[r²SCAN with spin–orbit coupling] C6H24N4O8 [P-1]: VB spin splitting = 0.00 meV, valence-band linear Rashba/Dresselhaus spin-splitting coefficient = 0.00 eV Å, CB spin splitting = 0.00 meV, SOC-induced spin-splitting parameter α (conduction band) = 0.00 eV Å
[r²SCAN with spin–orbit coupling] ordered PbZr0.6Ti0.4O3 [Cmm2]: VB spin splitting = 12 meV, valence-band linear Rashba/Dresselhaus spin-splitting coefficient = 0.37 eV Å, CB spin splitting = 23 meV
[r²SCAN with spin–orbit coupling] Sr3Tl2Cl8 [C2/m]: VB spin splitting = 0.00 meV, valence-band linear Rashba/Dresselhaus spin-splitting coefficient = 0.00 eV Å, CB spin splitting = 0.00 meV, SOC-induced spin-splitting parameter α (conduction band) = 0.00 eV Å
[r²SCAN with spin–orbit coupling] ice XI (H2O): VB spin splitting = 1 meV, CB spin splitting = 0.00 meV